Calculated properties

| Crystal | Space group | System | Theory | Remark | Result | expt. |
|---|---|---|---|---|---|---|
| Al₈P₃As₅ | No. 6 | uniaxial strain ε = -2.4% along [001] | PBEsol | - | largest Al–ligand distance in the first coordination shell 2.452 Å; mean transverse strain ε_trans 0.560 % | - |
| Pt₆TeSe₅ | No. 155 | - | MACE-MPA-0 (machine-learned potential) | - | minimum optical phonon frequency ω_min at the Γ point (imaginary modes negative) 21.81 1/cm | - |
| Zr₂GeSi₃ | No. 5 | using the Ti₂GeSi₃ cell parameters | r2SCAN | - | density of states within about 0.2 eV of the Fermi energy 0.278 states/eV per atom | - |
| CaMgV₂P₄ | No. 123 | - | PBE | - | enthalpy of formation -0.35 eV per atom | - |
| TaNb4N5 | Amm2 | - | rSCAN | - | density of states within about 0.2 eV of the Fermi energy 0.081 states/eV per atom | - |
| YScLa₂O₆ | No. 164 | - | MACE-MPA-0 (machine-learned potential) | without LO-TO splitting | highest phonon wavenumber at q = 0 (without LO–TO splitting) 539 1/cm | - |
| AlBN₂ | No. 156 | under biaxial strain of -1% in the (0001) plane | GW (G0W0 from PBE) | - | computed minimum vertical band gap 6.750 eV | - |
| AlB₂Sb₃ | No. 187 | - | PBE+D3(BJ) | - | atomic volume 21.8 Å3/atom | - |
| TiMoN₂ | No. 164 | uniaxial strain ε = +3% along [1-100] | PBE | - | lattice constant a 2.924 Å; c lattice constant 5.543 Å; calculated density 7.088 g/cm³; mean nearest-neighbour distance 2.152 Å; shortest N–X distance (X in the first shell) 2.136 Å; largest N–ligand distance in the first coordination shell 2.206 Å | - |
| Ti₂SiGe₃ | No. 156 | - | PBEsol | - | computed band gap Eg 0.00 eV | - |
| Cd5ZnS6 | P3m1 | -1% biaxial strain in the (0001) plane | Stillinger-Weber (force field) | - | atomic volume 23.5 Å3/atom | - |
| Hf₂Pt₂S₇Se | No. 8 | - | PBEsol | - | computed minimum vertical band gap 0.769 eV | - |
| Rb2PbSnF6 | P4/mmm | - | SevenNet-0 (machine-learned potential) | without LO-TO splitting | highest phonon wavenumber at q = 0 (without LO–TO splitting) 347 1/cm | - |
| Co₃RuGeSi₃ | No. 146 | - | MACE-MPA-0 (machine-learned potential) | - | elastic tensor component C44 113.4 GPa | - |
| Si-II | - | - | PBE | - | density of states within about 0.2 eV of the Fermi energy 0.356 states/eV per atom; avg. Fermi velocity vF 12.57 10⁵ m/s | - |
| WSeS | - | 2D form | LAK | - | conduction-band effective mass 0.32 m_0 | - |
| MgAlSe₂I | No. 10 | - | PBEsol | - | Debye temperature derived from elastic moduli 225.8 K | - |
| ZrPt3S4Se4 | P3m1 | - | PBE+D3(BJ) | - | atomic volume 19.7 Å3/atom | - |
| TiTaSi₄ | No. 22 | - | PBEsol | - | density of states within about 0.2 eV of the Fermi energy 0.260 states/eV per atom | - |
| TaWN2 | Cm | +1.6% biaxial strain in the (001) plane | r2SCAN | - | density of states within about 0.4 eV of the Fermi energy 0.405 states/eV per atom; elastic strain energy 9.603 meV per atom; average in-plane stress (tensile positive) 7.798 GPa | - |
| CoPd | No. 166 | - | WC | - | density of states within about 0.4 eV of the Fermi energy 1.225 states/eV per atom; spin polarisation in the vicinity of the Fermi level -72.48 %; highest spin magnetic moment among all atomic sites 1.942 Bohr magnetons | CoPd (phase not stated): ordered moment 1.97 μB (for Co, neutron diffraction) |
| GaSbSe2Te | - | sheet, +4.5% biaxial strain in its plane | LDA | doubtful | EA 5.59 eV | - |
| LuRu₂Si₂ | No. 139 | - | PBEsol | - | ρλ along the c-axis 9.500 10⁻¹⁶ Ω m² | - |
| NaMnH₃ | No. 221 | - | PBE0 | not the ground state | highest spin magnetic moment among all atomic sites 4.207 Bohr magnetons | - |